{"formula": "Cs1 Fe1 Np1 S3", "sg": "Cmcm, #63", "xc": "r2SCAN+rVV10", "formation energy from the elements [eV per atom]": -1.5}
{"formula": "Co1 Ir1 Zn1", "sg": "I4mm, #107", "xc": "DFT (r2SCAN)", "formation energy from the elements [eV per atom]": -0.1}